DFT results

When the band of the rock of SiH3 bonded to Si (2 modes per cell) at the reacting site after the step Si2H6(g) → Si2H5* + H* (at neighbouring atoms of two dimers in one row (bare Si and bare Ge)) on silicon (001) (clean, 2x1 reconstruction) (2.4 nm² cell) is calculated with r2SCAN+rVV10 (remark: the product may have lower forms), the harmonic wavenumber of the band's lowest mode is 493 cm-1 and the harmonic wavenumber of the band's highest mode is 511 cm-1.
We ran r2SCAN+rVV10 on the band of the bend of OH bonded to two Al and Hf (the lower in wavenumber of 2 such; 2 modes per cell) at the reacting site after the step O-HfCl3* + H2O → O-HfCl2(OH)* + HCl (earlier: HfCl4 binds at O-H and loses Cl as HCl) on hydroxyl-terminated α-Al2O3(0001) (15.3 μ-OH/nm²) (1.4 nm² cell) (remark: such values missed their lab check in r2SCAN+rVV10; the product may have lower forms; less sure, as it couples to atoms that were held) and found that its harmonic wavenumber of the band's lowest mode is 855 cm-1, its harmonic wavenumber of the band's highest mode is 864 cm-1, its harmonic wavenumber (as seen by a field normal to the surface) is 855 cm-1 and its harmonic wavenumber (as seen by a field parallel to the surface) is 861 cm-1.
We ran r2SCAN+rVV10 on the band of the skeletal bend at C bonded to Mo and O (mixed with the skeletal bend at Mo bonded to five C and O; the 2nd highest in wavenumber of 4 such; 3 modes per cell) at the reacting site after the step Mo(CO)6 → Mo(CO)5* + CO on hydroxylated α-cristobalite SiO2(101) (single silanols, 4.9 OH/nm²) (1.6 nm² cell) (remark: such values missed their lab check in r2SCAN+rVV10; the product may have lower forms) and found that its harmonic wavenumber of the band's lowest mode is 538 cm-1 and its harmonic wavenumber of the band's highest mode is 558 cm-1.
We ran r2SCAN+rVV10 on the band of the symmetric N-C stretch of CH3 bonded to N (mixed with the rock of CH3 bonded to N; 3 modes per cell) at the reacting site after the step N-H* + Hf(NMe2)4 → N-Hf(NMe2)3* + HNMe2 on AlN(10-10) with NH2 and H coadsorbed one per site on all first-layer Al and N atoms respectively (0.9 nm² cell) (remark: noisy force constants; the product may have lower forms) and found that its harmonic wavenumber of the band's lowest mode is 960 cm-1 and its harmonic wavenumber of the band's highest mode is 990 cm-1.
When the band of the Si-O stretch of OH bonded to Si (mixed with the motion of the slab's own bonds; the higher in wavenumber of 2 such; 3 modes per cell) on amorphous Si2N2O with 1.7 NH2, 3.4 OH and 3.4 NH per nm² (1.2 nm² cell) is calculated with r2SCAN+rVV10 (remark: such values missed their lab check in r2SCAN+rVV10; one small patch, and a learned potential made the glass), the harmonic wavenumber of the band's lowest mode is 945 cm-1, the harmonic wavenumber of the band's highest mode is 965 cm-1, the harmonic wavenumber (as seen by a field normal to the surface) is 946 cm-1 and the harmonic wavenumber (as seen by a field parallel to the surface) is 962 cm-1.
When the band of the C-H stretch of CH3 bonded to N (mixed with the symmetric C-H stretch of CH2 bonded to C and N; the 4th highest in wavenumber of 4 such; 2 modes per cell) at the reacting site after the step N-H* + Hf(NEtMe)4 → N-Hf(NEtMe)3* + HNEtMe on β-Si3N4(0001) with 6.0 NH2/nm² and 6.0 NH/nm² (1.5 nm² cell) is calculated with r2SCAN+rVV10 (remark: such values missed their lab check in r2SCAN+rVV10; the product may have lower forms), the harmonic wavenumber of the band's lowest mode is 2895 cm-1 and the harmonic wavenumber of the band's highest mode is 2906 cm-1.
When the band of the antisymmetric C-H stretch of CH3 bonded to C (2 modes per cell) at the reacting site after the step EtSH → SEt* + H* (EtSH dissociates at a bond to H) on bare Co(0001) (0.8 nm² cell) is calculated with r2SCAN+rVV10 (remark: such values missed their lab check in r2SCAN+rVV10; the product may have lower forms), the harmonic wavenumber of the band's lowest mode is 3071 cm-1 and the harmonic wavenumber of the band's highest mode is 3091 cm-1.
We ran r2SCAN+rVV10 on the band of the antisymmetric C-H stretch of CH3 bonded to N (6 modes per cell) at the reacting site after the step Ge-H* + Hf(NEtMe)4 → Ge-Hf(NEtMe)3* + HNEtMe on Ge(100)-(2×1), with one H on each dimer atom (1.3 nm² cell) (remark: the product may have lower forms) and found that its harmonic wavenumber of the band's lowest mode is 2968 cm-1, its harmonic wavenumber of the band's highest mode is 3014 cm-1, its harmonic wavenumber (as seen by a field normal to the surface) is 2999 cm-1 and its harmonic wavenumber (as seen by a field parallel to the surface) is 2981 cm-1.
When the band of the umbrella of CH3 bonded to Si (3 modes per cell) at the reacting site after the step O-H* + SiMe3(NMe2) → O-SiMe3* + HNMe2 on hydroxylated m-HfO2(-111) with 2.3 terminal and 2.3 bridging OH groups per nm² (1.3 nm² cell) is calculated with r2SCAN+rVV10 (remark: such values missed their lab check in r2SCAN+rVV10; the product may have lower forms), the harmonic wavenumber of the band's lowest mode is 1261 cm-1, the harmonic wavenumber of the band's highest mode is 1271 cm-1, the harmonic wavenumber (as seen by a field normal to the surface) is 1270 cm-1 and the harmonic wavenumber (as seen by a field parallel to the surface) is 1263 cm-1.
We ran r2SCAN+rVV10 on the band of the bend of OH bonded to two Sn (the lower in wavenumber of 2 such; 6 modes per cell) on hydroxylated rutile SnO2(110), with 4.7 terminal OH and 4.7 bridging OH per nm² (1.3 nm² cell) (remark: such values missed their lab check in r2SCAN+rVV10) and found that its harmonic wavenumber of the band's lowest mode is 1005 cm-1 and its harmonic wavenumber of the band's highest mode is 1037 cm-1.
When the band of the O-H stretch of OH bonded to Ga (3 modes per cell) on (3 OH + H2O)/GaN(0001) with one adsorbate atop every surface Ga (1.0 nm² cell) is calculated with r2SCAN+rVV10 (remark: the slab has an unscreened polarization field), the harmonic wavenumber of the band's lowest mode is 3745 cm-1 and the harmonic wavenumber of the band's highest mode is 3778 cm-1.
We ran r2SCAN+rVV10 on the band of the bend of OH bonded to three In (the lower in wavenumber of 2 such; 3 modes per cell) at the reacting site before the step O-H* + HfCl4 → O-HfCl3* + HCl on hydroxylated bixbyite In2O3(111) surface with 3.4 bridging OH/nm² (1.8 nm² cell) (remark: such values missed their lab check in r2SCAN+rVV10) and found that its harmonic wavenumber of the band's lowest mode is 573 cm-1 and its harmonic wavenumber of the band's highest mode is 579 cm-1.
We ran r2SCAN+rVV10 on the band of the Hf-Cl stretch of Cl bonded to Hf (the lower in wavenumber of 2 such; 2 modes per cell) at the reacting site after the step HfCl4 → HfCl3* + Cl* on bare GaAs(110) (1.4 nm² cell) (remark: the product may have lower forms) and found that its harmonic wavenumber of the band's lowest mode is 361 cm-1 and its harmonic wavenumber of the band's highest mode is 369 cm-1.
We ran r2SCAN+rVV10 on the band of the antisymmetric Zn-F stretch of F bonded to three Zn (mixed with the skeletal bend at Zn bonded to four F and O; skeletal bend at Zn bonded to two F and two O; 12 modes per cell) on fluorinated wurtzite ZnO(10-10), with 11.9 F per nm² (1.3 nm² cell) (remark: such values missed their lab check in r2SCAN+rVV10; less sure, as it couples to atoms that were held) and found that its harmonic wavenumber of the band's lowest mode is 318 cm-1, its harmonic wavenumber of the band's highest mode is 418 cm-1, its harmonic wavenumber (as seen by a field normal to the surface) is 330 cm-1 and its harmonic wavenumber (as seen by a field parallel to the surface) is 378 cm-1.
When the band of the rock of SiH3 bonded to Si (mixed with the motion of the slab's own bonds; 2 modes per cell) at the reacting site after the step SiH4(g) → SiH3* + H* (at the two atoms of one dimer (bare Si and bare Si)) on clean Si0.5Ge0.5(001)-2×1 (2.5 nm² cell) is calculated with r2SCAN+rVV10 (remark: the product may have lower forms), the harmonic wavenumber of the band's lowest mode is 517 cm-1 and the harmonic wavenumber of the band's highest mode is 523 cm-1.
We ran r2SCAN+rVV10 on the band of the antisymmetric C-H stretch of CH3 bonded to Ru and Si (2 modes per cell) at the reacting site before the step Cl* + SiMe3* → SiMe3Cl (earlier: SiMe3Cl dissociates at its bond to Cl) on bare Ru(0001) (1.0 nm² cell) (remark: such values missed their lab check in r2SCAN+rVV10) and found that its harmonic wavenumber of the band's lowest mode is 3101 cm-1 and its harmonic wavenumber of the band's highest mode is 3106 cm-1.
We ran r2SCAN+rVV10 on the band of the bend of OH bonded to Ga and In (the 3rd highest in wavenumber of 3 such; 2 modes per cell) on amorphous InGaZnO4 with 6.9 OH per nm² (1.2 nm² cell) (remark: such values missed their lab check in r2SCAN+rVV10; one small patch, and a learned potential made the glass) and found that its harmonic wavenumber of the band's lowest mode is 804 cm-1 and its harmonic wavenumber of the band's highest mode is 815 cm-1.